DFT (PBE) predicts that a 2D form of ordered MoS0.5Se1.5 (uniaxial ΔL/L_0 = +2% along the in-plane direction orthogonal to a shortest lattice vector) (remark: doubtful) has an IP of 5.38 eV. DFT (PBEsol) gives a 2D form of ordered In0.5Ga0.5S (remark: doubtful) an IP of 6.55 eV. DFT (PBEsol) predicts that a 2D form of ordered WS1.5Se0.5 (ε_biax = +0.75% in plane) (remark: doubtful) has an IP of 5.41 eV. DFT (PBEsol) gives a 2D form of Bi2 Se1 Te2 (ε_biax = +1.6% in plane) an IP of 5.55 eV. rVV10 predicts that a 2D form of ordered In2S0.5Se2.5 has an IP of 6.20 eV. HSE06@PBE predicts that a 2D form of Ge1 Sb2 Se1 Te3 (ε_biax = +1% in plane) (remark: doubtful) has an IP of 4.81 eV. DFT (PBEsol) predicts that a 2D form of indium selenide (InSe) has an IP of 6.01 eV. LAK gives a sheet of Sb4Se3Te3 an IP of 5.19 eV. DFT (PBE) predicts that a 2D form of zinc selenide (ZnSe) has an IP of 4.98 eV. DFT-LDA predicts that a 2D form of lead oxide (PbO) (ε_biax = +2% in plane) has an IP of 4.87 eV. r2SCAN meta-GGA gives a 2D form of Bi2 Ge1 Te4 (ε_biax = +2% in plane) (remark: doubtful) an IP of 4.88 eV. DFT (PBE) predicts that a 2D form of Hf2 S3 Se5 Zr2 has an IP of 5.68 eV. r2SCAN meta-GGA predicts that a sheet of ScTeCl has an IP of 7.25 eV. TPSS gives a 2D form of Bi1 S1 Sb1 Te2 (ε_biax = +1% in plane) an IP of 5.35 eV. HSE06@PBE gives a sheet of Sb2Te3 (+1% uniaxial strain in its plane, at right angles to a shortest lattice vector) an IP of 4.95 eV. HSE06 hybrid DFT gives a 2D form of Mo1 S1 Se1 (remark: doubtful) an IP of 5.69 eV. r2SCAN+rVV10 gives a 2D form of ordered MoSe0.5S1.5 (remark: doubtful) an IP of 5.75 eV. HSEsol gives a 2D form of S1 Se3 Sn1 Zr1 (remark: doubtful: the step to a band edge, which was taken from another method's bands, may not hold here) an IP of 6.32 eV. DFT-LDA predicts that a 2D form of bismuth scandium telluride (BiScTe3) has an IP of 4.68 eV. DFT (PBEsol) gives a sheet of MoSe2 an IP of 5.37 eV. PBE+D4 gives a sheet of In4TeSe2S (remark: doubtful) an IP of 5.50 eV. LAK predicts that a 2D form of In1 Sb1 Se1 Te2 (remark: doubtful) has an IP of 5.58 eV. r2SCAN meta-GGA predicts that a 2D form of ordered TiS0.5Se1.5 (same cell size and shape as Sn2SSe3) has an IP of 6.32 eV. HSE06 hybrid DFT gives a 2D form of Hf2 S1 Se4 Te3 Zr2 (+2% uniaxial strain along the shortest lattice vector) (remark: doubtful: the step to a band edge, which was taken from another method's bands, may not hold here) an IP of 5.23 eV. DFT (PBEsol) predicts that a 2D form of lead tin oxide (PbSn3O4) (remark: doubtful) has an IP of 5.39 eV. DFT (PBEsol) gives a 2D form of gallium selenide (GaSe) (ε_biax = +2.25% in plane) an IP of 5.75 eV. DFT (PBE) predicts that a 2D form of hafnium selenide (HfSe2) (uniaxial ΔL/L_0 = +2.4% along the in-plane direction orthogonal to a shortest lattice vector) has an IP of 5.76 eV. TPSS gives a 2D form of S1 Se1 Sn1 an IP of 6.15 eV. rSCAN gives a sheet of Bi2Sb4Te9 an IP of 5.33 eV. r2SCAN meta-GGA gives a 2D form of Se1 Te1 W1 (remark: doubtful) an IP of 4.71 eV. SCAN predicts that a 2D form of tin chloride (SnCl2) (same cell size and shape as PbCl2) has an IP of 6.96 eV. DFT (PBEsol) predicts that a 2D form of Hf2 S3 Se3 Sn1 (ε_biax = +1.5% in plane) has an IP of 6.33 eV.